Compound	Symmetry	Case	Functional	Remark	Result	experiment
In4TeSeS2	P3m1	-	LDA	-	formation energy -0.5 eV/atom	-
RuCaO2S	P4/mmm	-	PBE	doubtful	net magnetic moment 0.1 μB/atom	-
InBNP	P3m1	under an applied pressure of 8 GPa	PBE0	-	theoretical band gap 1.5 eV	-
Hf4CN	I-4m2	-0.75% biaxial strain parallel to (001)	PBEsol	-	volume 15 Å³/atom	-
Ta2LiNaS6	R32	under an applied pressure of 10 GPa	PBEsol	-	theoretical band gap 0.0 eV	-
Ti3HfSi3Ge	Pm	-	rSCAN	-	volume 16 Å³/atom	-
Ga4Al2N3P3	P3m1	-	PBE+D3(BJ)	-	theoretical band gap 0.0 eV	-
Ga2TeSe	P-3m1	+1.5% axial strain along [1-100] at fixed cross-section	PBE+D3(BJ)	-	energy relative to the unstrained cell 1.324 meV/atom; uniaxial stress, positive in tension 1.168 GPa	-
CuInTe2 (copper indium telluride)	R-3m	-	PBEsol	-	formation energy -0.1 eV/atom	CuInTe2 (I-42d): formation enthalpy = -107.1 kJ/mol
Mg2TeSe	P-6m2	-	PBEsol	-	elastic constant C33 115.9 GPa; elastic constant C44 21.48 GPa; Poisson's ratio (Hill average) 0.295; longitudinal speed of sound in a polycrystal 4.455 km/s; transverse speed of sound in a polycrystal 2.400 km/s; elastic Debye temperature 280.3 K	-
ZrSSe	R3m	-	GFN1-xTB (tight binding)	doubtful: it relaxed to a cell whose proportions differ from the given one's by over 8%	lowest optical phonon at the zone centre (negative if imaginary) 103.8 cm⁻¹	-
zinc-blende boron nitride	-	+2.4% axial strain along [110] at fixed cross-section	PBEsol	-	theoretical band gap 4.0 eV	unstrained BN (zincblende, F-43m): band gap = 6.4 eV (300 K)
MoSTe	R3m	-	GW (G₀W₀@PBE)	-	theoretical smallest direct gap 1.595 eV	-
Mg5S4Se	Cm	-	PBEsol	-	mean electron effective mass 0.24 m_e	-
HfSnS4	I-4	-	MACE-MPA-0 (machine-learned potential)	-	shear modulus (Hill average) 4.70 GPa; Young's modulus (Hill average) 11.14 GPa; elastic constant C11 13.77 GPa; elastic constant C12 -3.72 GPa; elastic constant C13 6.40 GPa; elastic constant C33 17.03 GPa	-
Tc2N	P6_3/mmc	-	LAK	-	theoretical band gap 0.0 eV	-
ZrHfCl8	P2	-	MACE-MPA-0+D3(BJ) (machine-learned potential)	without LO-TO splitting	highest zone-center phonon frequency 388 cm-1	-
SnGe4Si7	Cm	-	r²SCAN+rVV10+SOC	-	theoretical band gap 0.2 eV	-
Hg5Se4Te	I-4m2	-2% uniaxial strain along [001]	Stillinger-Weber (force field)	-	volume 29 Å³/atom	-
Zr3HfO8	Pmm2	+3% biaxial strain parallel to (010)	PET-OMat-S (machine-learned potential)	-	energy relative to the unstrained cell 14.38 meV/atom; mean in-plane stress, positive in tension 5.778 GPa	-
ZnSc2O4	Fd-3m	-	PBEsol	doubtful: it includes the strain energy of another functional's geometry	formation energy -3.0 eV/atom	-
NbCu2N2Br	P-6m2	+3% biaxial strain parallel to (10-10)	LDA	-	lattice constant c 9.411 Å; density 6.981 g/cm³; mean distance to the nearest neighbour 2.111 Å; shortest distance from Br to its first shell of neighbours 2.463 Å; longest distance from Br to its first shell of neighbours 2.463 Å; strain normal to the (10-10) plane -1.988 %	-
LiFeO2 (lithium iron(III) oxide)	R3m	-	PBE	not the ground state	density 4.059 g/cm³; mean distance to the nearest neighbour 2.071 Å; lattice constant a 2.951 Å; lattice constant c 15.42 Å; mean distance from the Fe site to its 6 nearest neighbours 2.057 Å	LiFeO2 (cubic, Fm-3m): density = 4.368 g/cm³ (single crystal)
Co2Ni2CuPd	P3m1	-2% uniaxial strain along [0001]	PBE	-	volume 12 Å³/atom	-